DFT results

PBEsol gives rhombohedral Pd₃GeSe₅ (space group No. 146) a ΔE_f of -0.30 eV/atom.
rev-vdW-DF2 predicts that monoclinic Hg₄Se₃S (space group No. 8) has a volume per atom of 26.7 A^3/atom.
PBEsol gives tetragonal CoCu₃Al₄ (space group No. 123) a ΔE_f of -0.31 eV/atom.
PBEsol gives tetragonal strontium tin oxide (at 1.5 GPa) a median photon energy hν for optical transitions of 8.629 eV.